When hole-type charge carriers in rhombohedral SmNaTe2 (R-3m) is calculated with DFT-HSE06, the S (600 K, doping 1e+18 cm⁻³) is 624 μV K⁻¹, the S (600 K, doping 1e+19 cm⁻³) is 427 μV K⁻¹, the S (600 K, doping 1e+20 cm⁻³) is 243 μV K⁻¹ and the S (600 K, doping 1e+21 cm⁻³) is 91 μV K⁻¹.